- BiI (space group P63/mmc): PET-OMat-S (machine-learned potential) (remark: doubtful: it includes the strain energy of another functional's geometry) energy of formation 0.33 eV per atom [observed: BiI (C2/m): formation enthalpy -13.33 kcal/mol (298 K)]
- AlGaN₄Sc₂ (space group No. 10): PBEsol energy of formation -1.43 eV per atom
- HfO₈Ti₂Zr (space group No. 3): PBEsol (remark: doubtful: it includes the strain energy of another functional's geometry) energy of formation -3.40 eV per atom
- As₄EuNa₅Nb (space group No. 9): PBE+U energy of formation -0.62 eV per atom
- GeO₄Si (space group No. 5): PBE energy of formation -2.18 eV per atom
- GaInNSb (space group No. 156): r²SCAN (remark: doubtful: it includes the strain energy of another functional's geometry) energy of formation -0.02 eV per atom
- AlNbO₆Sr₂ (space group No. 123): PBEsol energy of formation -3.05 eV per atom
- Ag₃AsO₃ (space group No. 161): PBEsol+D3(BJ) (remark: doubtful: it includes the strain energy of another functional's geometry) energy of formation -0.50 eV per atom